DFT results

ordered In0.5Ga0.5P0.5As0.5 (P3m1) by DFT (LDA) (remark: without LO-TO splitting) → highest optical phonon frequency at Γ 349 cm⁻¹